1. ordered Cd₀.₅Zn₀.₅Se [Cm], antisite selenium on the cadmium sublattice, under growth conditions most conducive to the defect, on the 2a site at (0, 0, 0): r2SCAN+rVV10 with HSE06 band edges energy of defect formation with the Fermi level at the gap centre 1.56 eV